crystal & system & theory & remark & initial-state O 1s binding energy relative to the average for oxygen in the defect-free film [eV] & initial-state O 1s core-level binding energy shift relative to the same atom in the defect-free structure [eV] \\
\hline
a-InGaZnO4 (low density, 4.75 g/cc) & O atom (bonded to 2 In and 1 Zn; 3.43 Å from the defect) at interstitial H (charge +1; as a hydroxyl; nearest metals Zn at 2.5 Å, In at 2.6 Å, Ga at 2.6 Å, Zn at 2.6 Å and Zn at 2.8 Å) & r2SCAN & not checked against measurements; a learned potential made the glass; includes a lasting rearrangement of the glass; without the cell's charged background, about 0.2 eV higher per unit of positive charge; with the core hole its sign may differ & 0.16 & -0.11 \\